Computed values

Crystal  Space group  System  Theory  Remark  Result
WNbSe2Te2  P3m1  Bi substituting for Nb, 1 in 4  PBE+rVV10L  -  density of states N(E) averaged over approximately E_F ± 0.4 eV 0.382 states/eV per atom
trigonal copper(I) phosphide (Cu3P)  P-3c1  neutral v_Cu center (next to 3 P), calculated in a cell of 24 atoms  GGA-PBE  -  density of states N(E) averaged over approximately E_F ± 0.4 eV 0.186 states/eV per atom
trigonal Ga4Al3BN4As4  P3m1  Sb_As center (next to 3 Al and 1 Ga), 1/8 substitution  GGA-PBEsol  -  density of states N(E) averaged over approximately E_F ± 0.4 eV 0.167 states/eV per atom
HfWN2  P-6m2  neutral N interstitial, 36-atom cell  r²SCAN  -  density of states N(E) averaged over approximately E_F ± 0.4 eV 0.100 states/eV per atom
hexagonal La5Pb3 intermetallic  P63/mcm  Sr_La center (8-fold site), 1/20 substitution  r²SCAN  -  density of states N(E) averaged over approximately E_F ± 0.4 eV 0.813 states/eV per atom
tetragonal PdCoSi4 (palladium cobalt silicide)  P4/mmm  -  GGA-PBE  -  density of states N(E) averaged over approximately E_F ± 0.4 eV 0.244 states/eV per atom
rhombohedral Li2RhPtGa4 intermetallic  R-3m  -  DFT-LDA  -  density of states N(E) averaged over approximately E_F ± 0.4 eV 0.329 states/eV per atom
tantalum diselenide (TaSe2)  -  two-dimensional structure  rSCAN  doubtful  density of states N(E) averaged over approximately E_F ± 0.4 eV 0.624 states/eV per atom
monoclinic Co7AuIn4 intermetallic  P2/m  Zn_In center (next to 1 Au, 10 Co and 3 In), 1/8 substitution  GGA-PBEsol  -  density of states N(E) averaged over approximately E_F ± 0.4 eV 1.201 states/eV per atom; DOS spin polarization near E_F -57.60 %; total magnetic moment per cell 15.29 μB; highest spin moment of any atom 1.915 μB
monoclinic CoPtNi2Si4 (cobalt platinum nickel silicide)  Pm  -  MS2  -  density of states N(E) averaged over approximately E_F ± 0.4 eV 0.279 states/eV per atom
monoclinic TaVMo8Ge3Si3  C2  -  GGA-PBE  -  density of states N(E) averaged over approximately E_F ± 0.4 eV 0.681 states/eV per atom; energy of mixing ΔE_mix (reference states: V2Mo8Ge3Si3 and Ta2Mo8Ge3Si3, both in space group C2) -4.280 meV per atom
rhombohedral ordered Sn0.25Si0.25Ge0.5  R3m  -  DFT-LDA  -  density of states N(E) averaged over approximately E_F ± 0.4 eV 0.087 states/eV per atom
orthorhombic ordered Hf0.75Zr0.25Al3  Amm2  -  r²SCAN  doubtful  density of states N(E) averaged over approximately E_F ± 0.4 eV 0.233 states/eV per atom
tetragonal Si2CGe  P-4m2  biaxially strained by -1% in the ordered crystal's own (001) plane  r2SCAN+rVV10  -  density of states N(E) averaged over approximately E_F ± 0.4 eV 0.157 states/eV per atom
trigonal TaWS3Te  P3m1  -  r2SCAN+D3(BJ)  -  density of states N(E) averaged over approximately E_F ± 0.4 eV 0.402 states/eV per atom
monoclinic TiVCo2Si2 (titanium vanadium cobalt silicide)  P21/m  -  GGA-PBE  -  density of states N(E) averaged over approximately E_F ± 0.4 eV 0.724 states/eV per atom